{"compound": "ZrSiO4 (zirconium silicate)", "space_group": "I4_1/amd", "system": "rhenium-on-zirconium substitution", "method": "HSE06", "shortest Re–O separation, defect charge -3 [Å]": 2.06, "Re displacement from the ideal lattice site, charge state -3 [Å]": 0.76}
{"compound": "HfB2 (hafnium diboride)", "space_group": "P6/mmm", "system": "titanium-on-hafnium substitution, rich limits set by the pure elements or spontaneous vacancies, ignoring other compounds", "method": "RPBE on r2SCAN geometries", "remark": "not checked against measurements; may not be converged with the cell's size", "solution energy of Ti under Hf-rich conditions, relative to bulk Ti [eV]": 0.08, "solution energy of Ti under B-rich conditions, relative to bulk Ti [eV]": -2.86}
{"compound": "cleavage of the Si-O bond in Si(CH2NH2)(OH)2-OSiH3 by aqueous HF2⁻, a cluster model for low-k dielectrics and silane monolayers", "system": "3 further explicit waters, etchant at 1 mol/L, associative path", "method": "r2SCAN-D4/SMD//B3LYP-D4", "remark": "this method missed its lab check", "Gibbs energy change ΔG for forming the prereaction complex from the separated reactants at 25 °C [kJ mol⁻¹]": -34.6, "G(TS1) − G(separated reactants) for Si–F formation at 25 °C [kJ mol⁻¹]": -11.0, "ΔG(INT) vs. separated reactants (adduct, 25 °C) [kJ mol⁻¹]": -29.2, "Gibbs free energy change ΔG on going from the separated reactants to the second TS (Si–O scission) at 25 °C [kJ mol⁻¹]": 10.9, "free energy of the product complex with respect to the isolated reactants at 25 °C [kJ mol⁻¹]": -22.4}
{"compound": "layered hexagonal AlN alloyed with Zn and Hf (16.7% and 16.7% of the cation sublattice, respectively), flat layers imposed", "system": "clamped to the wurtzite phase's (0001) plane at -1% biaxial strain, one quasi-random Al32Zn8Hf8N48 cell", "method": "HSE06 on r2SCAN+rVV10 geometries", "remark": "this method missed its lab check", "theoretical energy band gap (counting any defect levels) [eV]": 2.29}
{"compound": "aqueous-phase Si-Si bond-breaking reaction of OH⁻ with SiH2-SiH2 in cyclic SiH2(SiH2)4 (a model compound for amorphous Si)", "system": "3 further explicit waters, etchant at 1 mol/L, associative path", "method": "r2SCAN-D4/SMD//B3LYP-D4", "remark": "this method missed its lab check", "Gibbs energy change ΔG for forming the prereaction complex from the separated reactants at 25 °C [kJ mol⁻¹]": 29.6, "G(TS1) − G(separated reactants) for Si–O formation at 25 °C [kJ mol⁻¹]": 44.8, "Gibbs free energy at 25 °C of adduct intermediate Int1 referenced to the infinitely separated reactants [kJ mol⁻¹]": 27.4, "ΔG(separated reactants → TS2) for Si–Si bond cleavage at 25 °C [kJ mol⁻¹]": 54.2, "second-intermediate free energy referenced to the free reactants (bond broken, entering group bonded to the centre, 25 °C) [kJ mol⁻¹]": 14.5, "free energy of the third activated complex (H transfer) relative to the sum of the individual reactant free energies at 25 °C [kJ mol⁻¹]": 14.9}
{"compound": "wurtzite GaN", "space_group": "P63mc", "system": "B on Ga's site next to Ca on Ga's site, charge 0, Cs symmetry, local vibrational mode: the 2nd highest of 9", "method": "PBEsol at r2SCAN's lattice", "harmonic frequency [cm⁻¹]": 920}
{"compound": "N_O with added F near the a-SiO2/a-InGaZnO4 interface", "system": "6.5 Å into the amorphous InGaZnO4 from interface 1", "method": "TASK", "remark": "one site in one model; a metastable level in HSE06; the glass itself may hold the carrier; includes a wider rearrangement of the stack; an unsure charge correction; the same calculation in HSE06 missed its lab check", "Et − Ev (+3/+2), a-InGaZnO4 [eV]": 1.88}
{"compound": "TS1 for Sn-O cleavage of Sn(OH)F2-OSn(OH)3 (SnO2 cluster model) by aqueous F⁻", "system": "3 further explicit waters, etchant at 1 mol/L, a path on which the metal first binds the new group; at this point: Sn-F forms and H transfer", "method": "ωB97M-V/SMD//B3LYP-D4", "remark": "the vibrations don't confirm a saddle", "WBI of the Sn–O bond to the leaving group": 0.44, "net atomic charge of the tin centre from intrinsic atomic orbitals [e]": 2.07, "leaving O atom charge (IAO) [e]": -0.86}
{"compound": "otherwise H-saturated Si(110) surface", "system": "gain peak (mostly the Si-H stretch of SiH bonded to Ge and two Si) in the infrared difference spectrum (after less before, reacting groups only, field normal to the surface, 20 cm-1 line width) of the step GeH3* → GeH* + H2(g) (at two bonded surface atoms (Ge-GeH3 and Ge-H)), 1.3 nm² cell", "method": "r2SCAN+rVV10", "remark": "not checked against measurements; the product may have lower forms", "per-cell gain in infrared absorption intensity, given as that of one equally tall line [km/mol]": 3.5}
{"compound": "Ge_1 on clean TiC(100)", "method": "transition-state theory on r2SCAN+rVV10", "remark": "this method missed its lab check on barriers", "surface-diffusion hop rate per path, lowest-barrier direction, 25 °C [s⁻¹]": 6.9e+09, "surface-diffusion hop rate per path, lowest-barrier direction, 100 °C [s⁻¹]": 2e+10, "surface-diffusion hop rate per path, lowest-barrier direction, 250 °C [s⁻¹]": 6.6e+10}
{"compound": "fluorinated monoclinic HfO2(-111), with 18.3 F per nm²", "system": "Cl atom (bonded to Al, and to Hf of the surface) of intact adsorbed AlMe2Cl, coverage 0.76 per nm²", "method": "PBEsol ΔSCF on r2SCAN+rVV10 geometries", "remark": "not checked against measurements; the surface is metastable, as it has a lower form; a bond of the surface opens", "Cl 2p3/2 CLS relative to Cl bonded to Al in gas-phase dimethylaluminium chloride [eV]": -0.16}
{"compound": "MoSi2 (molybdenum disilicide)", "space_group": "I4/mmm", "system": "interstitial hydrogen, under 1 bar of H2, if no compound forms", "method": "PBEsol on rescaled r2SCAN geometries", "remark": "not checked against measurements", "log10 of the equilibrium concentration of dissolved H in atoms per host atom at 100 °C": -17.1, "log10 of the equilibrium concentration of dissolved H in atoms per host atom at 400 °C": -11.0, "log10 of the equilibrium concentration of dissolved H in atoms per host atom at 800 °C": -8.2}